{"compound": "Sn-substituted ZrO2 (monoclinic, P21/c) with a Sn cation fraction of 6.25%", "system": "zero external stress, random alloy modelled by one Zr30Sn2O64 SQS", "method": "DFT (r2SCAN)", "remark": "not checked against measurements", "average high-frequency dielectric constant ε∞": 4.83}